## Al$_{2}$WO$_{6}$ (P4$_{2}$/mnm)
r²SCAN results
ΔE$_{f}$: -2.85 eV per atom

## (H$_{3}$O)Ti$_{2}$O$_{3}$(HF)F$_{3}$·2H$_{2}$O (P2$_{1}$)
r2SCAN+rVV10 results
ΔE$_{f}$: -2.02 eV per atom